compound; space group; case; experimental value; theory; remark; result
luzonite Ga0.75Al0.25As; -; W_Ga defect, atomically ordered alloy; -; DFT-HSE06; "spin-orbit coupling matters here, and is left out; less sure for a partly filled d or f shell; a charge may not be stable"; "acceptor ionization energy (0/1−) 1.58 eV; Ec − ε(0/1−) 0.10 eV"
stibnite diantimony trisulfide; -; La_Sb defect, 4c Wyckoff site, 6 S neighbors, mean distance 2.84 Å; -; r2SCAN+rVV10 with HSE06 band edges; "a lower state may be missing; the carriers may be the host's own; a charge may not be stable; less sure for a partly filled d or f shell"; "ε(2+/0) − Ev 0.40 eV; Ec − ε(2+/0) 1.43 eV; ε(0/2−) − Ev 1.60 eV; Ec − ε(0/2−) 0.23 eV"
YAG (yttrium aluminium garnet); -; P_Y defect; -; r2SCAN with HSE06 band edges; the host's gap may be too narrow; "ε(0/2−) − Ev 5.00 eV; Ec − ε(0/2−) 1.25 eV"
wurtzite zinc monoxide; P63mc; Pb_Zn defect, energetically preferred configuration in each charge state; -; DFT-HSE06; not checked against measurements; "ε(1+/0) − Ev 1.46 eV; pressure dependence of the (+1/0) level above EV, d(ET − EV)/dP 0 meV/GPa; pressure coefficient of the (+1/0) transition level relative to the conduction band, as depth below the CBM 16 meV/GPa"
Al7BN8; Cm; Cr_Al defect, ordered-alloy cell, site 4b, N coordination number 4, mean interatomic distance to these N atoms 1.90 Å; -; DFT-HSE06; "less sure for a partly filled d or f shell; the host's gap may be too narrow; this method missed its lab check"; "ε(2+/1+) − Ev 0.76 eV; Ec − ε(2+/1+) 4.29 eV; ε(1+/0) − Ev 2.40 eV; donor ionization energy (1+/0) 2.64 eV; acceptor ionization energy (0/1−) 3.36 eV; Ec − ε(0/1−) 1.69 eV"
ordered GeSe0.75S0.25; P-1; W_Ge defect, ordered alloy, 2i site coordinated by 1 S and 2 Se, mean distance 2.53 Å; -; DFT-HSE06; "spin-orbit coupling matters here, and is left out; less sure for a partly filled d or f shell; a charge may not be stable"; "ε(1−/2−) − Ev 1.28 eV; Ec − ε(1−/2−) 0.18 eV"
baddeleyite (zirconium(IV) oxide); -; nearest-neighbor C_O–Y_Zr pair, energetically preferred configuration in each charge state; -; DFT-r2SCAN; not checked against measurements; "ε(2+/0) − Ev 2.42 eV; pressure dependence of the (+2/0) level above EV, d(ET − EV)/dP 24 meV/GPa; pressure coefficient of the (+2/0) transition level relative to the conduction band, as depth below the CBM -24 meV/GPa"
antimonselite (diantimony triselenide); -; B_i defect; -; DFT-HSE06; "a lower state may be missing; this method missed its lab check"; "ε(3+/1+) − Ev 0.52 eV; Ec − ε(3+/1+) 0.92 eV; ε(1+/1−) − Ev 1.29 eV; Ec − ε(1+/1−) 0.16 eV"
Ga7AlAs8; F-43m; Mo on Ga's site, an ordered alloy, on the 4a site with 4 As neighbours at a mean 2.46 Å; -; r2SCAN with HSE06 band edges; "spin-orbit coupling matters here, and is left out; less sure for a partly filled d or f shell; a charge may not be stable"; "ε(1+/0) − Ev 1.02 eV; donor ionization energy (1+/0) 0.47 eV; acceptor ionization energy (0/1−) 1.11 eV; Ec − ε(0/1−) 0.38 eV"
ZB gallium monoarsenide; -; nearest-neighbor N_As–H_i pair, total spin moment of 1 μB in the 0 charge state and 0 μB in the -1 charge state, with a metastable structure in the -1 charge state; -; DFT-r2SCAN; "one charge would lose its carrier to a band; this method missed its lab check"; "acceptor ionization energy (0/1−) 1.10 eV; Ec − ε(0/1−) -0.14 eV"
diamond cubic elemental silicon; Fd-3m; C_i defect, M_tot = 0 μ_B at q = 0, M_tot = 1 μ_B at q = -1; Si (Fd-3m): defect level above the valence band = 1 eV (for C, acceptor (0/-), interstitial), defect level below the conduction band = 0.1 eV (for C, acceptor, interstitial carbon (split-interstitial)); DFT-r2SCAN; this method missed its lab check; "acceptor ionization energy (0/1−) 0.71 eV; Ec − ε(0/1−) 0.06 eV"
tetragonal barium metatitanate; P4mm; Ce_Ba defect; -; G₀W₀@r2SCAN + r2SCAN relaxation energies; "the perfect host is probably unstable at 0 K; less sure for a partly filled d or f shell; the host's gap is unsure; a doubtful quasiparticle; not converged with the cell's size; not checked against measurements"; ε(2+/1+) − Ev 1.53 eV
Cr adatom on freestanding monolayer 1T-HfS2; -; -; -; dielectric-dependent range-separated hybrid r2SCAN; such values missed their lab check; "ε(2+/1+) − Ev 0.90 eV; Ec − ε(2+/1+) 2.16 eV; ε(+2/+1) vs. vacuum -6.60 eV; ε(1+/0) − Ev 2.29 eV; donor ionization energy (1+/0) 0.77 eV; ε(+1/0) vs. vacuum -5.21 eV"
MgAl2O4 spinel; Fd-3m; Sb on Mg's site; -; G₀W₀@r2SCAN + r2SCAN relaxation energies; "the host's gap may be too narrow; not converged with the cell's size; not checked against measurements"; "ε(2+/1+) − Ev 3.43 eV; ε(1+/0) − Ev 6.34 eV; acceptor ionization energy (0/1−) 7.05 eV"
Sb on Se's site in free-standing monolayer 1T-SnSe2; -; -; -; dielectric-dependent range-separated hybrid r2SCAN; such values missed their lab check; "ε(1+/1−) − Ev 1.61 eV; Ec − ε(1+/1−) 0.75 eV; ε(+1/-1) vs. vacuum -5.43 eV"
ordered In0.125Al0.875N; Cm; Nb_Al defect, ordered-alloy cell, site 4b, N coordination number 4, mean interatomic distance to these N atoms 1.90 Å; -; r2SCAN with HSE06 band edges; "less sure for a partly filled d or f shell; the host's gap may be too narrow"; "ε(2+/1+) − Ev 2.69 eV; Ec − ε(2+/1+) 1.84 eV; ε(1+/0) − Ev 3.50 eV; donor ionization energy (1+/0) 1.03 eV"
fluorite calcium difluoride; -; Se_F defect; -; r2SCAN with HSE06 band edges; "a charge may not be stable; the host's gap may be too narrow; this method missed its lab check"; "ε(2+/1+) − Ev 2.94 eV; Ec − ε(2+/1+) 6.50 eV"
ordered In0.25Al0.75P; P-43m; Pd_Al defect, atomically ordered alloy; -; G₀W₀@r2SCAN + r2SCAN relaxation energies; "less sure for a partly filled d or f shell; the host's gap may be too narrow; not converged with the cell's size; not checked against measurements"; ε(1+/0) − Ev 0.67 eV
C; Fd-3m; Li on C's site, net spin 2 μB at charge -1 and 1 μB at charge -2; -; HISS; this method missed its lab check; "ε(1−/2−) − Ev 3.68 eV; Ec − ε(1−/2−) 2.34 eV"
α-aluminum(III) oxide; -; nearest-neighbor La_Al–V_O pair, energetically preferred configuration in each charge state; -; DFT-r2SCAN; not checked against measurements; "ε(2+/1+) − Ev 3.37 eV; pressure dependence of the (+2/+1) level above EV, d(ET − EV)/dP -10 meV/GPa; pressure coefficient of the (+2/+1) transition level relative to the conduction band, as depth below the CBM 60 meV/GPa"
alpha-quartz silicon(IV) oxide; P3221; nearest-neighbor S_O–V_Si pair, energetically preferred configuration in each charge state; -; DFT-r2SCAN; not checked against measurements; ε(0/2−) − Ev 4.48 eV
4H-SiC; P63mc; Cl on C's site next to Mg on Si's site, in its lowest form at each charge; -; DFT-r2SCAN; not checked against measurements; "acceptor ionization energy (0/1−) 2.36 eV; pressure dependence of the (0/-1) level above EV, d(ET − EV)/dP 6 meV/GPa; pressure coefficient of the (0/-1) transition level relative to the conduction band, as depth below the CBM -4 meV/GPa"
sphalerite-type cadmium(II) telluride; -; Bi_Cd defect; CdTe (F-43m): defect level above the valence band = 0.71 eV (single crystal, for Bi, donor, Cd site); DD-RSH-CAM; spin-orbit coupling matters here, and is left out; "ε(1+/0) − Ev 1.68 eV; donor ionization energy (1+/0) 0.28 eV"
gallium(III) antimonide-I; -; nearest-neighbor Ga_Sb–V_Sb pair, energetically preferred configuration in each charge state; -; DFT-HSE06; not checked against measurements; "acceptor ionization energy (0/1−) 0.00 eV; pressure dependence of the (0/-1) level above EV, d(ET − EV)/dP -2 meV/GPa; pressure coefficient of the (0/-1) transition level relative to the conduction band, as depth below the CBM 155 meV/GPa"
Rh on Pt's site in free-standing monolayer 1T-PtSe2; -; -; -; dielectric-dependent range-separated hybrid r2SCAN; "a charge is only barely stable; such values missed their lab check"; "ε(1+/0) − Ev 0.15 eV; donor ionization energy (1+/0) 2.33 eV; ε(+1/0) vs. vacuum -6.30 eV"
beta-trisilicon tetranitride; P63/m; Ta_Si defect; -; DD-RSH-CAM; "spin-orbit coupling matters here, and is left out; less sure for a partly filled d or f shell; a charge may not be stable; the carriers may be the host's own; this method missed its lab check"; "ε(3−/4−) − Ev 6.26 eV; Ec − ε(3−/4−) 0.61 eV"
Ni interstitial in a-LaAlO3; -; ground-state site in each structural model, averaged over models; -; r2SCAN+rVV10 on r2SCAN geometries; "not checked against measurements; a learned potential made the glass; charge or spin leaves the guest in some cells"; acceptor ionization energy (0/1−) 3.87 eV
HfZrO4; Cmmm; interstitial Pt; -; DFT-HSE06; "a lower state may be missing; spin-orbit coupling matters here, and is left out; less sure for a partly filled d or f shell; the host's gap may be too narrow; this method missed its lab check"; "ε(4+/2+) − Ev 2.03 eV; Ec − ε(4+/2+) 3.33 eV; ε(2+/0) − Ev 2.95 eV; Ec − ε(2+/0) 2.40 eV; ε(0/2−) − Ev 4.25 eV; Ec − ε(0/2−) 1.11 eV"
Aurivillius-phase strontium bismuth tantalum oxide; Cmc21; Cr_Ta defect; -; r2SCAN with HSE06 band edges; "less sure for a partly filled d or f shell; the host's gap is unsure; this method missed its lab check"; "ε(1+/0) − Ev 1.21 eV; donor ionization energy (1+/0) 2.55 eV"
hafnon (hafnium(IV) silicate); -; nearest-neighbor La_Hf–Y_Hf pair, energetically preferred configuration in each charge state; -; DD-r2SCAN; not checked against measurements; "ε(1+/0) − Ev 0.92 eV; pressure dependence of the (+1/0) level above EV, d(ET − EV)/dP -2 meV/GPa; pressure coefficient of the (+1/0) transition level relative to the conduction band, as depth below the CBM 27 meV/GPa"
Co interstitial in a-Na2Si2O5; -; ground-state site in each structural model, averaged over models; -; PBEsol on r2SCAN geometries; "not checked against measurements; a learned potential made the glass; inside a band"; ε(3+/2+) − Ev -0.49 eV
orthorhombic tritantalum pentanitride; -; Pd_i defect; -; G₀W₀@r2SCAN + r2SCAN relaxation energies; "a lower state may be missing; less sure for a partly filled d or f shell; not converged with the cell's size; not checked against measurements"; ε(2+/0) − Ev 1.18 eV